When orthorhombic Si4TiW (#22) (+1.6% biaxial strain in the (001) plane, other dimensions held) is calculated with PBEsol, the mean distance to the nearest neighbour is 2.517 Å, the shortest distance from Ti to its first shell of neighbours is 2.556 Å and the longest distance from Ti to its first shell of neighbours is 3.208 Å.
We ran optB88-vdW on rhombohedral ordered Sn0.5Si0.5C (#160) and found that its volume is 13.7 Å³/atom.